Computed values

- CsAgO2 in Cmcm: r2SCAN+rVV10 theoretical VBM–CBM gap 1.5 eV
- LiSr2PdH5 in Pmmm: DFT-HSE06 net magnetic moment μ 0.0 μ_B/atom
- scotlandite (PbSO₃): r2SCANh theoretical VBM–CBM gap 4.4 eV
- Mn₃CrO₈ in P2/m: r2SCAN+U ΔV/V0 on Li insertion 17.8 %, average lithium insertion voltage 3.36 V, mean binding energy of lithium in the interstices 3.36 eV/atom, incorporated Li content x (atoms/f.u.) 2, E_hull of the Li-filled phase (that phase excluded from the hull) 54 meV per atom
- UNpO2F4 in Pmc21: r2SCAN+rVV10 theoretical direct band gap 0.44 eV
- Cs₃P₇ in R3: HSEsol cell volume per atom 35 Å3/atom
- MgCoGe in P4/nmm: r2SCAN+rVV10 cell volume per atom 15 Å3/atom
- rhombohedral YOF in R-3m: r2SCAN+rVV10 net magnetic moment μ 0.0 μ_B/atom